Calculated properties

orthorhombic B4 Re1 Th1 in Cmmm, under biaxial strain of -1% in the (001) plane; MACE-MPA-0 (machine-learned potential); total energy per atom referenced to zero strain 3.899 meV/atom; mean in-plane stress (negative in compression) -5.706 GPa